Computed values

Formula  Symmetry  Method  Theoretical density [g/cc]  Formation energy ΔEcp relative to the most competing phases [meV/atom]  Cohesive energy Ec [eV per atom]
Sc2MoO6  P321  r2SCAN+rVV10  4.51  8  6.63